According to r2SCAN+rVV10, a neutral Al atom on Si's site in clean Si(001)-2×1, with its top two layers of Ge (2.36 nm² cell) has a mean length of the Al atom's bonds to the host (in the third atomic layer (between the dimer rows)) of 2.45 Å, a mean length of the Al atom's bonds to the host (in the fourth atomic layer (between the dimer rows)) of 2.44 Å, a mean length of the Al atom's bonds to the host (in the fourth atomic layer (under a dimer row)) of 2.44 Å, a mean bond length ⟨d(Al–host)⟩ for Al at a site in the 6th atomic layer of 2.42 Å and a mean length of the Al atom's bonds to the host (in the ninth atomic layer) of 2.42 Å.

At the r2SCAN+rVV10 level, the reaction Al (adatom) + Ga (top layer) → Al (top layer) + Ga (adatom) (incorporation of an adatom) on clean GaAs(110) (1.35 nm² cell) (remark: includes a rearrangement of the surface) shows an avg. Al-substrate bond distance (adatom) of 2.74 Å and a mean bond length ⟨d(Al–host)⟩ for Al in the first surface layer of 2.54 Å.

At the r2SCAN+rVV10 level, the reaction Al (adatom) + Si (top layer) → Al (top layer) + Si (adatom) (incorporation of an adatom) on clean silicon (001) 2×1 surface under an equibiaxial in-plane strain of −3.0% (lateral cell area of 2.22 nm²) shows a mean bond length ⟨d(Al–host)⟩ for Al in the first surface layer of 2.39 Å.